{"formula": "RhCuAl4", "sg": "I422", "case": "-1% uniaxial strain along [110]", "xc": "AM05", "volume per atom [Å³ per atom]": 14.8}